Simulation summary

Crystal & Space group & Functional & Remark & ω$_{max}$(Γ) [cm⁻¹] \\
\hline
NiCuTe & F-43m & PBEsol & without LO-TO splitting & 226 \\
Ag$_2$Cu$_7$ & No. 71 & PET-OMat-S (machine-learned potential) & without LO-TO splitting & 242 \\
ZrRhAg2 & I4/mmm & PBEsol & without LO-TO splitting & 203 \\
InGa$_4$PAs$_4$ & No. 44 & PBEsol & without LO-TO splitting & 341 \\
Al$_4$NP$_3$ & No. 160 & MACE-MPA-0+D3(BJ) (machine-learned potential) & without LO-TO splitting & 677 \\
Al1 Hf1 Ir2 Sr1 & I-4m2, #119 & SevenNet-0 (machine-learned potential) & without LO-TO splitting & 249 \\
CaY$_2$Au$_3$ & No. 123 & PET-OMat-S (machine-learned potential) & without LO-TO splitting & 172 \\
Br6 Li2 Rb1 Sb1 & R-3, #148 & MACE-MPA-0 (machine-learned potential) & without LO-TO splitting & 270 \\
SrLa$_4$ & No. 139 & PBEsol & without LO-TO splitting & 96 \\
Ni$_8$ZnSi$_2$ & No. 71 & PBEsol & without LO-TO splitting & 393 \\
Y2Pt2In3 & C2/m & PBEsol & without LO-TO splitting & 171 \\
Sc$_6$C$_2$Bi$_3$ & No. 139 & PBEsol & without LO-TO splitting & 565 \\